Task: estimate the r²SCAN+rVV10 result for Fe_4 cluster on the clean ZrN(100) surface (lowest flat-lying form) (remark: its magnetic state differs between methods).
Answer: shortest Fe-Fe distance in the cluster 2.46 Å, nearest-neighbour distance to surface N 2.02 Å, net Bader charge of the cluster -0.29 e, cluster net spin magnetic moment from Hirshfeld analysis 13.2 μB and adhesion energy relative to the free cluster frozen in its supported geometry (positive = bound) 8.14 eV

Q: What does r²SCAN+rVV10 give for Fe_5 on clean rutile TiO₂(110) (lowest flat-lying form) (remark: depends on the slab's thickness)?
A: The shortest Fe-Fe distance in the cluster is 2.42 Å, the nearest-neighbour distance to surface O is 2.00 Å, the net Bader charge of the cluster is 2.48 e, the cluster net spin magnetic moment from Hirshfeld analysis is 16.1 μB and the adhesion energy relative to the free cluster frozen in its supported geometry (positive = bound) is 8.54 eV.

Task: estimate the r²SCAN+rVV10 result for Fe_2/α-cristobalite SiO₂(101) with 4.9 single Si–OH groups per nm² (lowest heaped or upright form).
Answer: shortest Fe-Fe distance in the cluster 2.09 Å, nearest-neighbour distance to surface O 2.13 Å, net Bader charge of the cluster 0.21 e, cluster net spin magnetic moment from Hirshfeld analysis 6.1 μB and adhesion energy relative to the free cluster frozen in its supported geometry (positive = bound) 1.15 eV